Relaxed structures from a DFT study of Si substituting for Ti at the coincidence interface of C54 TiSi2(001) with N-terminated TiN(111)

They can include metastable forms and reference structures, such as a clean host or a free molecule. Learned potentials proposed many of the starting structures, and made any amorphous part.

A periodic cell (N76Si81Ti96), relaxed in r2SCAN with the first 59 atoms held:
253
Lattice="11.873 4.1324 0 2.3153 12.3972 0 0.3063 0.0938 21.0042" pbc="T T T"
Ti 1.578 0.713 17.341
Ti 7.681 5.336 17.333
Ti 9.275 7.725 17.336
Ti 6.421 7.929 17.324
Ti 3.5 8.15 17.324
Ti 5.175 10.5 17.3
Ti 6.746 12.921 17.267
Ti 6.043 2.951 17.36
Ti 3.167 3.127 17.389
Ti 10.599 5.1 17.385
Ti 4.798 5.538 17.368
Ti 1.856 5.755 17.435
Ti 12.162 7.48 17.368
Ti 10.864 10.109 17.398
Ti 7.993 10.312 17.367
Ti 2.295 10.737 17.427
Ti 12.488 12.507 17.434
Ti 9.603 12.75 17.401
Ti 11.27 15.127 17.386
N 4.554 2.164 18.408
N 10.671 6.753 18.432
N 7.794 7.007 18.414
N 2.052 7.411 18.446
N 1.678 2.338 18.463
N 6.182 4.607 18.523
N 6.521 9.55 18.486
N 5.36 12.186 18.52
N 9.073 4.479 18.644
N 9.327 9.389 18.632
N 3.772 9.729 18.599
N 10.901 11.841 18.568
N 8.017 12.063 18.587
N 9.78 14.42 18.577
N 14.333 16.489 18.624
N 12.162 9.112 18.674
N 12.675 14.261 18.685
N 3.288 4.793 19.037
N 4.884 7.175 19.005
Ti 4.228 11.303 19.947
Si 6.691 12.444 19.869
Si 4.202 8.616 19.964
Ti 9.151 11.1 19.983
Si 9.044 5.598 20.117
Ti 6.818 7.095 20.14
Ti 11.35 15.359 20.13
Si 1.913 1.937 20.195
Ti 4.386 2.995 20.168
Si 6.701 4.378 20.225
Si 4.327 5.831 20.167
Ti 11.506 7.205 20.189
Si 9.211 8.439 20.199
Si 6.61 9.917 20.213
Si 9.079 14.273 20.209
Si 11.72 4.642 20.271
Ti 1.909 7.104 20.342
Si 11.635 9.757 20.302
Si 11.436 12.152 20.262
Si 13.279 13.705 20.264
Si 2.072 4.324 20.4
Ti 2.797 9.061 1.2
Si 7.566 11.817 1.21
Ti 5.253 13.256 1.175
Ti 9.987 4.949 1.282
Ti 5.235 4.987 1.317
Si 5.198 7.71 1.305
Ti 7.594 9.059 1.25
Si 9.98 10.43 1.345
Si 5.217 10.573 1.268
Si 2.766 11.781 1.277
Ti 9.945 13.197 1.267
Si 12.35 14.678 1.333
Si 0.566 2.262 1.423
Si 5.285 2.263 1.404
Si 7.559 3.542 1.381
Si 2.89 3.593 1.405
Si 2.931 6.328 1.372
Si 7.69 6.353 1.375
Si 9.945 7.648 1.39
Ti 12.399 9.081 1.473
Si 12.286 11.753 1.504
Si 7.679 10.498 3.349
Si 2.922 2.212 3.449
Ti 5.243 9.12 3.399
Si 2.894 10.479 3.412
Si 5.164 11.867 3.362
Ti 7.602 13.202 3.447
Ti 0.506 0.803 3.465
Si 5.202 3.56 3.532
Si 9.935 3.556 3.471
Ti 7.622 4.94 3.533
Ti 2.865 4.967 3.536
Si 10.022 6.335 3.487
Si 5.272 6.401 3.468
Si 2.814 7.707 3.453
Si 7.619 7.676 3.467
Ti 10.029 9.063 3.503
Si 9.997 11.805 3.496
Ti 12.333 13.247 3.48
Si 9.995 14.619 3.503
Si 12.329 7.657 3.578
Si 12.412 10.504 3.59
Si 6.483 8.461 5.528
Si 1.829 8.635 5.545
Si 4.042 9.811 5.541
Si 8.793 9.815 5.537
Ti 6.442 11.183 5.455
Si 6.304 13.77 5.534
Si 11.119 5.5 5.579
Si 6.367 5.657 5.628
Si 4.093 12.557 5.555
Si 8.86 12.581 5.604
Ti 13.574 15.307 5.613
Ti 1.718 2.857 5.683
Si 8.868 4.162 5.669
Si 4.086 4.423 5.698
Si 1.595 5.506 5.669
Ti 8.825 6.964 5.694
Ti 4.053 7.114 5.653
Si 11.241 8.523 5.676
Si 11.196 13.976 5.68
Ti 6.4 2.897 5.753
Ti 11.212 11.149 5.766
Si 1.687 7.244 7.425
Si 10.993 6.914 7.509
Si 4.215 2.696 7.575
Si 8.465 8.559 7.612
Si 6.38 9.862 7.554
Si 11.343 4.263 7.737
Ti 6.389 7.107 7.71
Ti 8.778 11.074 7.721
Ti 4.059 11.215 7.662
Si 3.747 5.908 7.826
Si 6.399 12.324 7.757
Si 11.044 12.784 7.837
Si 1.806 4.061 7.893
Si 6.126 4.585 7.877
Si 8.633 5.516 7.875
Si 4.343 8.628 7.875
Si 8.616 13.668 7.867
Si 13.254 14.169 7.916
Si 1.976 1.423 8.032
Si 7.995 3.132 7.979
Si 11.436 10.383 8.361
Si 9.677 9.27 9.519
Si 8.092 7.05 9.561
Si 3.209 9.762 9.554
Ti 1.888 5.802 9.833
Si 7.426 10.833 9.834
Ti 12.093 7.616 9.928
Si 5.77 8.209 9.867
Ti 12.57 12.533 9.905
Ti 6.022 2.924 9.962
Ti 3.127 3.059 9.971
Ti 10.501 5.156 9.965
Ti 4.924 5.556 10.023
Si 3.908 12.267 9.952
Ti 9.66 12.563 10.011
Si 11.297 15.046 10.161
N 6.55 9.561 10.791
N 12.024 4.206 11.014
N 3.321 4.834 11.032
N 4.553 2.207 11.101
N 9.124 4.239 11.059
N 10.7 6.748 11.118
N 4.992 7.253 11.13
N 1.997 7.416 11.109
N 12.324 9.155 11.146
N 8.077 11.904 11.112
N 9.822 14.376 11.058
N 1.656 2.491 11.161
N 6.198 4.569 11.154
N 7.838 6.976 11.249
N 9.398 9.376 11.233
N 11.019 11.806 11.196
N 5.141 12.201 11.189
N 12.526 14.186 11.181
N 3.597 9.797 11.254
Ti 3.065 1.5 12.307
Ti 9.239 6.021 12.344
Ti 3.357 6.51 12.282
Ti 10.823 8.402 12.332
Ti 2.082 9.043 12.331
Ti 12.336 10.803 12.316
Ti 6.56 11.314 12.338
Ti 8.192 13.653 12.305
Ti 7.54 3.672 12.35
Ti 4.658 3.906 12.395
Ti 1.861 4.138 12.372
Ti 12.13 5.856 12.352
Ti 6.333 6.21 12.388
Ti 7.926 8.646 12.366
Ti 4.967 8.867 12.401
Ti 9.537 11.02 12.392
Ti 3.707 11.468 12.436
Ti 12.808 15.79 12.413
Ti 11.092 13.422 12.48
N 1.561 0.761 13.635
N 6.056 2.923 13.6
N 3.171 3.152 13.629
N 10.592 5.092 13.602
N 7.705 5.299 13.617
N 4.782 5.551 13.614
N 1.907 5.778 13.626
N 12.191 7.514 13.616
N 9.297 7.701 13.598
N 6.402 7.923 13.594
N 3.504 8.138 13.607
N 10.897 10.092 13.643
N 7.994 10.313 13.583
N 5.125 10.527 13.607
N 12.497 12.479 13.644
N 9.599 12.711 13.629
N 6.732 12.938 13.592
N 11.267 15.11 13.645
N 2.245 10.718 13.654
Ti 4.555 2.22 14.84
Ti 7.77 6.971 14.835
Ti 4.916 7.185 14.849
Ti 8.139 11.964 14.827
Ti 5.235 12.19 14.831
Ti 1.671 2.435 14.877
Ti 11.914 4.155 14.907
Ti 9.071 4.366 14.868
Ti 6.181 4.584 14.899
Ti 3.304 4.825 14.899
Ti 10.664 6.754 14.866
Ti 2.026 7.405 14.911
Ti 12.28 9.166 14.887
Ti 9.394 9.384 14.859
Ti 6.513 9.586 14.851
Ti 3.626 9.821 14.865
Ti 11.011 11.777 14.93
Ti 12.649 14.162 14.908
Ti 9.762 14.386 14.878
N 3.058 1.489 16.077
N 7.572 3.646 16.12
N 4.668 3.877 16.121
N 1.795 4.1 16.135
N 12.065 5.82 16.113
N 9.183 6.04 16.115
N 6.273 6.246 16.11
N 3.398 6.469 16.146
N 10.783 8.452 16.109
N 7.888 8.647 16.078
N 5.019 8.844 16.073
N 9.496 11.054 16.144
N 6.639 11.25 16.05
N 3.764 11.462 16.123
N 8.256 13.67 16.077
N 2.13 9.076 16.152
N 12.392 10.829 16.165
N 11.125 13.451 16.155
N 12.767 15.819 16.154

A periodic cell (N76Si81Ti96), relaxed in r2SCAN with the first 59 atoms held:
253
Lattice="11.873 4.1324 0 2.3153 12.3972 0 0.3063 0.0938 21.0042" pbc="T T T"
Ti 1.578 0.713 17.341
Ti 7.681 5.336 17.333
Ti 9.275 7.725 17.336
Ti 6.421 7.929 17.324
Ti 3.5 8.15 17.324
Ti 5.175 10.5 17.3
Ti 6.746 12.921 17.267
Ti 6.043 2.951 17.36
Ti 3.167 3.127 17.389
Ti 10.599 5.1 17.385
Ti 4.798 5.538 17.368
Ti 1.856 5.755 17.435
Ti 12.162 7.48 17.368
Ti 10.864 10.109 17.398
Ti 7.993 10.312 17.367
Ti 2.295 10.737 17.427
Ti 12.488 12.507 17.434
Ti 9.603 12.75 17.401
Ti 11.27 15.127 17.386
N 4.554 2.164 18.408
N 10.671 6.753 18.432
N 7.794 7.007 18.414
N 2.052 7.411 18.446
N 1.678 2.338 18.463
N 6.182 4.607 18.523
N 6.521 9.55 18.486
N 5.36 12.186 18.52
N 9.073 4.479 18.644
N 9.327 9.389 18.632
N 3.772 9.729 18.599
N 10.901 11.841 18.568
N 8.017 12.063 18.587
N 9.78 14.42 18.577
N 14.333 16.489 18.624
N 12.162 9.112 18.674
N 12.675 14.261 18.685
N 3.288 4.793 19.037
N 4.884 7.175 19.005
Ti 4.228 11.303 19.947
Si 6.691 12.444 19.869
Si 4.202 8.616 19.964
Ti 9.151 11.1 19.983
Si 9.044 5.598 20.117
Ti 6.818 7.095 20.14
Ti 11.35 15.359 20.13
Si 1.913 1.937 20.195
Ti 4.386 2.995 20.168
Si 6.701 4.378 20.225
Si 4.327 5.831 20.167
Ti 11.506 7.205 20.189
Si 9.211 8.439 20.199
Si 6.61 9.917 20.213
Si 9.079 14.273 20.209
Si 11.72 4.642 20.271
Ti 1.909 7.104 20.342
Si 11.635 9.757 20.302
Si 11.436 12.152 20.262
Si 13.279 13.705 20.264
Si 2.072 4.324 20.4
Ti 2.788 9.048 1.201
Ti 7.582 9.051 1.248
Si 7.549 11.81 1.22
Ti 5.234 13.242 1.178
Ti 9.972 4.932 1.28
Ti 5.221 4.976 1.304
Si 5.189 7.696 1.302
Si 9.969 10.426 1.339
Si 5.205 10.564 1.268
Si 2.754 11.763 1.269
Ti 9.934 13.187 1.269
Si 12.34 14.665 1.333
Si 5.266 2.237 1.401
Si 0.553 2.257 1.417
Si 7.543 3.534 1.364
Si 2.879 3.571 1.405
Si 2.92 6.311 1.363
Si 7.675 6.342 1.36
Si 9.938 7.637 1.378
Ti 12.39 9.071 1.462
Si 12.276 11.741 1.503
Ti 0.494 0.785 3.442
Si 2.806 7.684 3.444
Si 7.586 7.659 3.447
Ti 5.217 9.102 3.39
Si 2.879 10.467 3.414
Si 7.633 10.478 3.355
Si 5.15 11.852 3.365
Si 2.889 2.201 3.476
Si 5.154 3.545 3.501
Si 9.905 3.55 3.478
Ti 7.58 4.937 3.505
Ti 2.84 4.956 3.521
Si 10.003 6.332 3.462
Si 5.253 6.377 3.474
Ti 9.99 9.055 3.479
Si 9.958 11.784 3.48
Ti 7.549 13.196 3.466
Ti 12.308 13.238 3.477
Si 9.943 14.606 3.48
Si 12.31 7.652 3.564
Si 12.399 10.478 3.581
Si 11.094 5.46 5.514
Si 6.45 8.409 5.509
Si 1.795 8.584 5.52
Si 4.016 9.781 5.535
Si 8.766 9.786 5.542
Ti 6.427 11.189 5.473
Si 4.077 12.529 5.542
Si 3.943 1.472 5.631
Si 8.796 4.242 5.629
Si 6.312 5.569 5.626
Si 11.18 8.499 5.643
Si 8.818 12.542 5.597
Si 11.101 13.887 5.631
Ti 13.511 15.266 5.605
Ti 1.594 2.826 5.717
Ti 6.364 2.866 5.691
Si 3.999 4.257 5.694
Si 1.553 5.443 5.662
Ti 8.804 6.98 5.658
Ti 4.018 7.056 5.667
Ti 11.178 11.121 5.715
Si 11.03 6.828 7.43
Si 1.808 7.197 7.432
Si 6.332 9.78 7.523
Si 8.43 8.527 7.634
Si 11.253 4.187 7.727
Ti 6.342 7.037 7.7
Ti 8.769 11.06 7.724
Ti 4.017 11.212 7.666
Si 4.58 2.937 7.757
Si 8.723 5.522 7.845
Si 3.783 5.675 7.781
Si 11.034 12.675 7.751
Si 8.796 13.769 7.818
Ti 11.108 15.278 7.812
Si 6.588 4.413 7.883
Si 4.278 8.574 7.872
Si 6.428 12.186 7.859
Si 13.445 14.035 7.861
Si 2.343 1.505 7.969
Si 1.402 3.88 8.059
Si 11.471 10.415 8.293
Si 8.058 6.998 9.544
Si 9.617 9.362 9.511
Si 3.249 9.782 9.574
Ti 1.839 5.754 9.819
Si 5.745 8.203 9.849
Si 7.383 10.878 9.826
Si 11.544 8.019 9.877
Si 3.933 12.342 9.937
Ti 12.575 12.541 9.891
Ti 6.093 2.904 10.009
Ti 3.127 3.041 10.009
Ti 10.516 5.139 9.955
Ti 4.952 5.527 9.994
Ti 9.673 12.627 9.988
Si 11.336 15.146 10.262
N 6.539 9.557 10.77
N 0.17 0.094 11.016
N 3.314 4.818 11.018
N 10.799 6.82 11.035
N 4.574 2.212 11.12
N 4.989 7.231 11.117
N 1.985 7.399 11.077
N 12.29 9.094 11.139
N 8.099 11.915 11.101
N 9.837 14.389 11.136
N 1.746 2.44 11.249
N 9.137 4.298 11.171
N 6.215 4.568 11.156
N 7.856 6.977 11.241
N 9.399 9.389 11.246
N 11.025 11.821 11.172
N 5.161 12.204 11.19
N 12.547 14.2 11.194
N 3.603 9.794 11.268
Ti 3.118 1.469 12.34
Ti 9.245 6.029 12.343
Ti 3.342 6.501 12.253
Ti 2.096 9.044 12.343
Ti 12.323 10.834 12.315
Ti 6.578 11.3 12.343
Ti 8.212 13.654 12.329
Ti 7.554 3.694 12.389
Ti 4.666 3.91 12.402
Ti 1.854 4.121 12.359
Ti 12.173 5.874 12.351
Ti 6.336 6.214 12.387
Ti 10.8 8.424 12.425
Ti 7.92 8.658 12.35
Ti 4.98 8.861 12.399
Ti 9.537 11.037 12.375
Ti 3.724 11.47 12.423
Ti 12.842 15.819 12.445
Ti 11.092 13.431 12.465
N 1.577 0.761 13.638
N 6.065 2.93 13.612
N 3.186 3.153 13.637
N 10.605 5.111 13.601
N 7.713 5.315 13.627
N 4.784 5.555 13.607
N 1.906 5.775 13.61
N 12.201 7.513 13.629
N 9.292 7.708 13.611
N 6.406 7.924 13.592
N 3.507 8.131 13.597
N 10.9 10.101 13.649
N 8.003 10.315 13.585
N 5.133 10.524 13.606
N 12.5 12.48 13.639
N 9.615 12.713 13.64
N 6.755 12.927 13.617
N 2.261 10.716 13.656
N 11.281 15.115 13.662
Ti 7.784 6.983 14.825
Ti 4.913 7.186 14.838
Ti 8.143 11.967 14.83
Ti 5.244 12.188 14.83
Ti 4.567 2.224 14.857
Ti 1.679 2.44 14.878
Ti 11.924 4.157 14.909
Ti 9.08 4.377 14.874
Ti 6.182 4.589 14.911
Ti 3.313 4.83 14.895
Ti 10.676 6.751 14.873
Ti 2.033 7.4 14.911
Ti 12.294 9.164 14.887
Ti 9.398 9.387 14.857
Ti 6.515 9.581 14.856
Ti 3.632 9.822 14.865
Ti 11.022 11.761 14.925
Ti 12.654 14.155 14.905
Ti 9.77 14.39 14.888
N 3.061 1.488 16.079
N 7.577 3.65 16.123
N 4.67 3.88 16.124
N 1.801 4.102 16.138
N 12.07 5.82 16.116
N 9.187 6.045 16.118
N 6.277 6.253 16.107
N 3.402 6.469 16.148
N 10.788 8.454 16.109
N 7.891 8.651 16.082
N 5.02 8.843 16.073
N 2.135 9.075 16.15
N 9.501 11.056 16.148
N 6.642 11.248 16.052
N 3.769 11.461 16.124
N 8.262 13.669 16.083
N 12.398 10.826 16.167
N 11.131 13.446 16.154
N 12.771 15.817 16.152

A periodic cell (N76Si80Ti97), relaxed in r2SCAN with the first 59 atoms held:
253
Lattice="11.873 4.1324 0 2.3153 12.3972 0 0.3063 0.0938 21.0042" pbc="T T T"
Ti 1.578 0.713 17.341
Ti 7.681 5.336 17.333
Ti 9.275 7.725 17.336
Ti 6.421 7.929 17.324
Ti 3.5 8.15 17.324
Ti 5.175 10.5 17.3
Ti 6.746 12.921 17.267
Ti 6.043 2.951 17.36
Ti 3.167 3.127 17.389
Ti 10.599 5.1 17.385
Ti 4.798 5.538 17.368
Ti 1.856 5.755 17.435
Ti 12.162 7.48 17.368
Ti 10.864 10.109 17.398
Ti 7.993 10.312 17.367
Ti 2.295 10.737 17.427
Ti 12.488 12.507 17.434
Ti 9.603 12.75 17.401
Ti 11.27 15.127 17.386
N 4.554 2.164 18.408
N 10.671 6.753 18.432
N 7.794 7.007 18.414
N 2.052 7.411 18.446
N 1.678 2.338 18.463
N 6.182 4.607 18.523
N 6.521 9.55 18.486
N 5.36 12.186 18.52
N 9.073 4.479 18.644
N 9.327 9.389 18.632
N 3.772 9.729 18.599
N 10.901 11.841 18.568
N 8.017 12.063 18.587
N 9.78 14.42 18.577
N 14.333 16.489 18.624
N 12.162 9.112 18.674
N 12.675 14.261 18.685
N 3.288 4.793 19.037
N 4.884 7.175 19.005
Ti 4.228 11.303 19.947
Si 6.691 12.444 19.869
Si 4.202 8.616 19.964
Ti 9.151 11.1 19.983
Si 9.044 5.598 20.117
Ti 6.818 7.095 20.14
Ti 11.35 15.359 20.13
Si 1.913 1.937 20.195
Ti 4.386 2.995 20.168
Si 6.701 4.378 20.225
Si 4.327 5.831 20.167
Ti 11.506 7.205 20.189
Si 9.211 8.439 20.199
Si 6.61 9.917 20.213
Si 9.079 14.273 20.209
Si 11.72 4.642 20.271
Ti 1.909 7.104 20.342
Si 11.635 9.757 20.302
Si 11.436 12.152 20.262
Si 13.279 13.705 20.264
Si 2.072 4.324 20.4
Ti 2.791 9.052 1.201
Ti 7.586 9.053 1.249
Si 7.556 11.812 1.221
Ti 5.239 13.243 1.174
Ti 9.975 4.936 1.286
Ti 5.227 4.98 1.307
Si 5.192 7.698 1.304
Si 9.974 10.425 1.343
Si 5.207 10.566 1.268
Si 2.757 11.768 1.274
Ti 9.938 13.19 1.272
Si 12.344 14.668 1.335
Si 5.274 2.237 1.401
Si 0.556 2.255 1.414
Si 7.548 3.537 1.37
Si 2.884 3.579 1.403
Si 2.925 6.315 1.365
Si 7.68 6.345 1.366
Si 9.939 7.637 1.385
Ti 12.393 9.078 1.46
Si 12.279 11.751 1.504
Si 2.812 7.687 3.446
Ti 5.227 9.104 3.393
Si 2.888 10.468 3.414
Si 7.642 10.478 3.357
Si 5.156 11.853 3.364
Ti 0.502 0.791 3.45
Si 2.906 2.192 3.453
Si 5.177 3.548 3.502
Si 9.916 3.553 3.485
Ti 7.596 4.941 3.513
Ti 2.847 4.96 3.522
Si 10.018 6.33 3.483
Si 5.265 6.38 3.478
Si 7.597 7.66 3.455
Si 12.309 7.659 3.544
Ti 9.999 9.055 3.489
Si 9.967 11.784 3.485
Ti 7.561 13.197 3.47
Ti 12.318 13.241 3.484
Si 9.962 14.608 3.491
Si 12.399 10.491 3.578
Si 6.458 8.41 5.516
Si 1.817 8.59 5.522
Si 4.031 9.787 5.538
Si 8.773 9.791 5.538
Ti 6.434 11.193 5.469
Si 4.083 12.533 5.541
Si 3.957 1.488 5.639
Ti 1.637 2.83 5.632
Si 8.82 4.248 5.64
Si 11.13 5.47 5.562
Si 6.326 5.575 5.635
Si 8.826 12.545 5.598
Ti 13.523 15.266 5.611
Ti 6.383 2.875 5.703
Si 4.031 4.26 5.675
Si 1.564 5.472 5.652
Ti 8.823 6.985 5.672
Ti 4.021 7.056 5.672
Si 11.202 8.483 5.655
Ti 11.185 11.095 5.737
Si 11.117 13.868 5.655
Si 11.096 6.86 7.501
Si 1.769 7.218 7.452
Si 6.332 9.791 7.524
Si 8.422 8.544 7.618
Si 11.256 4.168 7.738
Ti 6.358 7.044 7.708
Ti 8.758 11.069 7.713
Ti 4.025 11.217 7.671
Si 4.646 2.943 7.785
Si 8.754 5.529 7.845
Si 3.768 5.69 7.793
Si 11.056 12.605 7.778
Si 8.833 13.766 7.821
Ti 11.126 15.264 7.824
Si 2.36 1.54 7.872
Si 1.696 3.992 7.877
Si 6.619 4.428 7.896
Si 4.29 8.578 7.863
Si 6.431 12.19 7.863
Si 13.45 14.021 7.864
Si 11.468 10.246 8.32
Si 9.633 9.302 9.506
Si 8.099 7.014 9.552
Si 3.248 9.755 9.574
Ti 1.881 5.794 9.825
Si 7.418 10.859 9.828
Si 5.763 8.208 9.85
Si 3.894 12.293 9.935
Ti 12.574 12.537 9.896
Ti 6.104 2.907 10.009
Ti 3.177 3.083 9.953
Ti 10.48 5.113 9.952
Ti 4.981 5.545 9.997
Ti 12.097 7.588 9.964
Ti 9.68 12.631 9.993
Si 11.332 15.136 10.276
N 6.546 9.562 10.77
N 12.018 4.2 11.027
N 3.344 4.84 11.018
N 4.574 2.217 11.11
N 1.666 2.481 11.127
N 10.698 6.739 11.122
N 5.002 7.241 11.121
N 2.006 7.418 11.094
N 12.329 9.149 11.139
N 8.1 11.913 11.1
N 9.839 14.385 11.149
N 9.119 4.284 11.203
N 6.224 4.57 11.164
N 7.848 6.976 11.245
N 9.406 9.378 11.226
N 11.027 11.819 11.178
N 5.138 12.213 11.178
N 12.546 14.192 11.207
N 3.604 9.795 11.271
Ti 3.072 1.504 12.294
Ti 9.257 6.027 12.343
Ti 3.361 6.511 12.264
Ti 10.826 8.409 12.334
Ti 2.095 9.041 12.345
Ti 12.339 10.809 12.304
Ti 6.565 11.319 12.331
Ti 8.198 13.652 12.321
Ti 7.532 3.68 12.408
Ti 4.668 3.913 12.396
Ti 1.874 4.139 12.359
Ti 12.137 5.859 12.352
Ti 6.341 6.217 12.394
Ti 7.929 8.649 12.357
Ti 4.983 8.865 12.4
Ti 9.543 11.031 12.376
Ti 3.717 11.472 12.43
Ti 11.094 13.421 12.478
Ti 12.831 15.803 12.458
N 1.57 0.764 13.632
N 6.055 2.925 13.616
N 3.175 3.153 13.624
N 10.602 5.102 13.617
N 7.711 5.311 13.635
N 4.785 5.554 13.611
N 1.911 5.779 13.616
N 12.199 7.516 13.611
N 9.3 7.709 13.603
N 6.409 7.927 13.594
N 3.511 8.134 13.602
N 10.902 10.094 13.637
N 8.001 10.317 13.575
N 5.134 10.53 13.603
N 12.502 12.478 13.645
N 9.606 12.709 13.635
N 6.733 12.936 13.592
N 2.259 10.715 13.664
N 11.276 15.108 13.672
Ti 4.557 2.222 14.838
Ti 7.77 6.979 14.842
Ti 4.917 7.188 14.841
Ti 6.517 9.587 14.849
Ti 8.142 11.961 14.829
Ti 5.24 12.191 14.83
Ti 1.673 2.438 14.877
Ti 11.927 4.154 14.916
Ti 9.077 4.374 14.882
Ti 6.176 4.588 14.916
Ti 3.306 4.826 14.892
Ti 10.67 6.758 14.87
Ti 2.031 7.4 14.912
Ti 12.286 9.163 14.882
Ti 9.398 9.389 14.857
Ti 3.633 9.822 14.865
Ti 11.018 11.769 14.933
Ti 12.654 14.158 14.916
Ti 9.766 14.384 14.888
N 6.64 11.25 16.05
N 3.059 1.489 16.077
N 7.573 3.647 16.124
N 4.664 3.877 16.125
N 1.798 4.101 16.134
N 12.068 5.822 16.114
N 9.185 6.045 16.119
N 6.272 6.25 16.113
N 3.402 6.468 16.147
N 10.786 8.455 16.108
N 7.891 8.651 16.079
N 5.022 8.843 16.073
N 9.498 11.056 16.145
N 3.769 11.461 16.126
N 8.256 13.669 16.079
N 2.135 9.073 16.153
N 12.396 10.827 16.166
N 11.129 13.448 16.157
N 12.771 15.819 16.156
